First-principles data

Ti3FeIr2 (P4/mmm), (101) surface, 11.2 Å film | HSE06 | theoretical electronic band gap 0.0 eV
(110)-oriented ordered Hf0.5Ti1.5Cu surface (P4mm), 8.4 Å thick layer | HSE06 | theoretical electronic band gap 0.0 eV
(11-20)-oriented CdSe2Te3Zn4 surface (R3m), 4.2 Å thick layer | HISS | theoretical electronic band gap 3.5 eV
AlCuPdZn, (110)-oriented film, thickness ≈ 11 Å, Sn substituted for the outermost Al | HSEsol | theoretical electronic band gap 0.0 eV